## CaPt3BeGe in P-6m2, #187
r2SCAN meta-GGA results
magnetic moment: 0.00 μB per atom

## KCaBi in Pnma, #62
r²SCAN+rVV10 results
magnetic moment: 0.00 μB per atom

## CsMg4P3 in P4/mmm, #123
HSEsol results
magnetic moment: 0.00 μB per atom

## ZnBeO2 in Pmc21, #26
DFT (PBE) results
magnetic moment: 0.00 μB per atom

## HfNi3H4 in P63mc, #186
r2SCAN meta-GGA results
magnetic moment: 0.00 μB per atom

## CsGa4As3Se2 in P-4m2
r2SCAN meta-GGA results
magnetic moment: 0.00 μB per atom

## infinite-layer SrFeO2 in P4/mmm
r2SCAN meta-GGA results
magnetic moment: 0.00 μB per atom

## Gd3Au2In in P-3m1, #164
r2SCAN meta-GGA results
magnetic moment: 0.00 μB per atom

## Na3MoCl6 in P-31c, #163
DFT (PBE) results
magnetic moment: 0.00 μB per atom

## U11N9 in C2/m, #12
r2SCAN meta-GGA results
magnetic moment: 0.00 μB per atom

## Hg2BrCl in I4mm, #107
r²SCAN+rVV10 results
magnetic moment: 0.00 μB per atom

## ZnF2 in P42/nmc, #137
rev-vdW-DF2 results
magnetic moment: 0.00 μB per atom